Calculated properties

At the r2SCAN+rVV10 level, a surface Si atom (bonded to 3 O, and to O of the adsorbate; 1.8 Å below the adsorbate-free surface's top heavy atom) beside the adsorbed product of the step OH* + MeSO3H → O3SMe* + H2O on amorphous SiO2 with 4.1 OH groups/nm² (at a coverage of 0.69/nm²) (remark: one small patch, and a learned potential made the glass; the surface is metastable, as it has a lower form; the product may have lower forms) shows a d_min(Si–O) of 1.59 Å, a max. Si-O bond distance of 1.63 Å and a Si–O bond length to the adsorbate of 1.67 Å.